First-principles data

We ran r2SCAN+rVV10 on triclinic C13H13NO6 [P-1, triclinic] and found that its per-atom electron population of the occupied N(2p) states is 1.9 and its nitrogen 2p band centre (filled states only, valence band top at zero) is -7.83 eV. We ran r2SCAN on tetragonal CuMn4Hf5 [P4/mmm, tetragonal] and found that its EFG tensor eigenvalue V_zz for Cu is -3.16 ×10²¹ V/m², its EFG asymmetry parameter η at the Cu site is 0.00, its magnitude of the Cu quadrupole coupling constant is 16.8 MHz and its highest Cu NQR frequency is 8.40 MHz. We ran r2SCAN shifted to the HSE06 gap on orthorhombic ReHo3O7 [C222_1, orthorhombic] and found that its RI (long-wavelength limit) is 2.11, its optical dielectric constant is 4.46, its real part of the complex refractive index at 589 nm is 2.24, its Δn(λ → ∞) is 0.053, its birefringence value (Δn) at λ = 589 nm is 0.139 and its absorption threshold for vertical transitions at α = 1 μm⁻¹ is 2.03 eV. We ran r2SCAN on hexagonal CuNi3Y2 [P6_3/mmc, hexagonal] and found that its unscreened plasma energy of the conduction electrons is 3.21 eV, its minimum Drude plasma frequency over polarization directions is 2.85 eV, its lowest plasmon excitation energy is 11.07 eV, its Q_LSP (−ε′/ε″) at 633 nm is 0.30, its opaque-surface solar absorptance α_sol is 37 % and its visible light transmittance of a 10 nm film is 19 %. When Tl3La2MnS6 [C2/m] is calculated with r2SCAN+rVV10, the energy above the ground-state hull is 74 meV/atom, the atomisation energy per atom is 4.47 eV atom⁻¹, the density is 6.03 g/cm³ and the formation enthalpy with spin-orbit coupling is -1.311 eV atom⁻¹. When hexagonal WCe3O6Cl3 [P6_3/m, hexagonal] is calculated with r2SCAN+U, the separation of the two highest valence bands in the VBM spin channel is 0.00 eV and the energy separation between the spin-up and spin-down valence-band maxima is 2.26 eV. We ran r2SCAN + spin-orbit coupling on triclinic Cs2(C6HO4Cl2)2(C6H2O4Cl2)·6H2O [P-1, triclinic] and found that its SOC-induced valence-band spin splitting is 0.00 meV, its spin-splitting coefficient α_VB is 0.00 eV Å, its spin-orbit-induced spin splitting in the conduction band is 0.00 meV and its conduction-band spin-splitting coefficient α is 0.00 eV Å. We ran r2SCAN on MgNi4Al3 [P4/mmm] and found that its width of the hyperbolic region is 0.00 eV and its average imaginary part of the interband relative permittivity (800–2500 nm) is 20.